Simulation summary

Compound & Space group & System & Method & Remark & Result & expt. \\
\hline
ZnTe & P6422 & at 4 GPa & GLLB-SC & - & hole effective mass (harmonic mean over directions) 0.262 m_e & ZnTe (zincblende, F-43m) at ambient pressure: hole mass 0.6 m_e \\
rhombohedral UCdO₄ & - & - & LDA & - & hole effective mass (harmonic mean over directions) 1.398 m_e & - \\
monoclinic ordered KPbAs₀.₅Sb₀.₂₅P₀.₂₅ & Cm, #8 & - & PBEsol & - & hole effective mass (harmonic mean over directions) 0.458 m_e & - \\
rhombohedral Na₂ZrTeO₆ & R-3, #148 & - & PBEsol & - & hole effective mass (harmonic mean over directions) 2.909 m_e; C11 258.2 GPa; C12 74.89 GPa; C13 84.40 GPa; C33 227.5 GPa & - \\
AlInCr2O8 & P-3m1 & - & MS-PBEl & - & hole effective mass (harmonic mean over directions) 3.061 m_e & - \\
orthorhombic C₅H₅BrClN & Pca2₁, #29 & external pressure of 1 GPa & HISS & doubtful & hole effective mass (harmonic mean over directions) 3.558 m_e & - \\
trigonal BeZn₂Se₂Te & P3m1, #156 & (10-10) plane strained biaxially by +2.25% & r2SCAN & - & hole effective mass (harmonic mean over directions) 0.329 m_e; elastic strain energy 8.435 meV atom⁻¹; ⟨σ∥⟩ (tension positive) 2.631 GPa & - \\
trigonal MgBe₇S₅Se₃ & P3m1, #156 & - & PBEsol & - & hole effective mass (harmonic mean over directions) 0.572 m_e; median energy of optical excitations 6.779 eV & - \\
triclinic C₂₂H₁₈O₂ & P-1, #2 & external pressure of 2 GPa & LDA & doubtful & hole effective mass (harmonic mean over directions) 3.440 m_e & - \\
monoclinic ordered W₀.₅Mo₀.₅Se₀.₂₅Te₁.₇₅ & Cm, #8 & - & rev-vdW-DF2 & doubtful: two programs disagree under rev-vdW-DF2 & hole effective mass (harmonic mean over directions) 1.930 m_e & - \\
Cu2ScIn5P4S4 & I-42m & - & PBEsol & - & hole effective mass (harmonic mean over directions) 1.144 m_e & - \\
tetragonal AgPbSeF & P4/nmm, #129 & (001) plane strained biaxially by +2% & PBEsol & - & hole effective mass (harmonic mean over directions) 0.472 m_e; elastic strain energy 3.604 meV atom⁻¹; ⟨σ∥⟩ (tension positive) 1.455 GPa & - \\
face-centered cubic argon & - & external pressure of 4 GPa & MS1 & doubtful & hole effective mass (harmonic mean over directions) 1.647 m_e & - \\
Al4CO4 & Cmc21 & +6.75% shear strain between [010] and [100] & PBEsol & doubtful & hole effective mass (harmonic mean over directions) 4.457 m_e & - \\
rhombohedral La₂CF₂ & R-3m, #166 & - & r2SCAN+rVV10 & doubtful & hole effective mass (harmonic mean over directions) 1.972 m_e & - \\
trigonal CaVAsO₆ & P312, #149 & - & MGGAC & - & hole effective mass (harmonic mean over directions) 4.129 m_e & - \\
SnS2 & Fd-3m & +1.2% shear strain between [001] and [110] & HSE06 & doubtful & hole effective mass (harmonic mean over directions) 0.822 m_e & - \\
InTlF6 & R-3 & - & mBEEF & doubtful & hole effective mass (harmonic mean over directions) 2.185 m_e & - \\
triclinic HfZrPdS₆ & P1, #1 & (010) plane strained biaxially by -1% & r2SCAN+D3(BJ) & doubtful & hole effective mass (harmonic mean over directions) 1.278 m_e & - \\
rhombohedral bismuth sodium titanate & R3, #146 & (0001) plane strained biaxially by +2.4% & LDA & - & hole effective mass (harmonic mean over directions) 7.690 m_e & - \\
tetragonal B₇N₄P₃ & I-4m2, #119 & under uniaxial strain of +3% in the [100] direction & PBEsol & doubtful: the gap is so narrow that the bands may be inverted & hole effective mass (harmonic mean over directions) 0.282 m_e & - \\
ScBiO3 & C2/m & - & PBEsol & - & hole effective mass (harmonic mean over directions) 2.044 m_e & - \\
thoreaulite (Ta₂SnO₆) & - & -4.5% equibiaxial strain in (010), other strain components zero & PBEsol & - & hole effective mass (harmonic mean over directions) 0.842 m_e; ⟨σ∥⟩ (tension positive) -13.95 GPa & - \\
monoclinic C₆H₁₀O₆ & C2, #5 & - & r2SCAN & doubtful & hole effective mass (harmonic mean over directions) 3.700 m_e & - \\
hexagonal Ba₃RhC₃N₃ & P6₃/m, #176 & under uniaxial strain of +1.6% in the [11-20] direction & mBEEF & - & hole effective mass (harmonic mean over directions) 1.563 m_e & - \\
monoclinic ordered Pb₃Zn₂SeTe₀.₅S₃.₅ & Pm, #6 & - & r2SCAN & - & hole effective mass (harmonic mean over directions) 0.664 m_e & - \\
monoclinic ordered ZrS₀.₈Se₁.₂ & C2/m, #12 & - & rev-vdW-DF2 & - & hole effective mass (harmonic mean over directions) 0.260 m_e & - \\
monoclinic In₂AlP₂As & Cm, #8 & - & optB88-vdW & - & hole effective mass (harmonic mean over directions) 0.131 m_e & - \\
Bi2SO5 & P1 & at 7.5 GPa & mBJ & - & hole effective mass (harmonic mean over directions) 1.721 m_e & - \\
monoclinic C₇H₄Cl₂Se & P2₁/m, #11 & - & PBEsol+D3(BJ) & doubtful & hole effective mass (harmonic mean over directions) 5.091 m_e & - \\
monoclinic ordered Sn₀.₅Ge₀.₅Si₂N₄ & Pm, #6 & under uniaxial strain of +0.5% in the [100] direction & mBJ & doubtful & hole effective mass (harmonic mean over directions) 1.737 m_e & - \\
Mg2ZrTiNi4Bi4 & I-4 & - & PBEsol & doubtful: the gap is so narrow that the bands may be inverted & hole effective mass (harmonic mean over directions) 0.407 m_e & - \\